Computed values

formula; case; functional; remark; reactive adsorption energy from the gas (negative if exothermic) [eV]
EtOH adsorbed on bare anatase TiO2(001); coverage 0.78 per nm², reacted: split into C2H5O (on Ti) and H (on O), 1 O-H bond opened; ωB97M-V//r²SCAN+rVV10; "the real surface's reconstruction is left out; the surface is metastable, as it has a lower form; other products may be lower"; -2.33
GaMe3 adsorbed on bare Si(111), with adatoms and rest atoms (2×2); coverage 0.65 per nm², reacted: split into GaC2H6 (on Si) and CH3 (on Si), 1 Ga-C bond opened; ωB97M-V//r²SCAN+rVV10; "the same calculation in r2SCAN+rVV10 missed its lab check; other products may be lower"; -2.75
atomic N adsorbed on GaN(0001), with H on three in four of the top Ga atoms; coverage 0.95 per nm², reacted: NH2 (with H2 from the surface, on Ga); ωB97M-V//r²SCAN+rVV10; "not checked against measurements; the slab has an unscreened polarization field; other products may be lower"; -4.81
F2 on hydroxylated wurtzite ZnO(0001) (5.6 bridging OH/nm²); coverage 0.92 per nm², reacted: split into 2 × F (on Zn), 1 F-F bond opened; r²SCAN+rVV10; "not checked against measurements; a self-trapped state could be lower; the gap nearly closes, so it's sensitive to the cell and method; the slab has an unscreened polarization field"; -4.17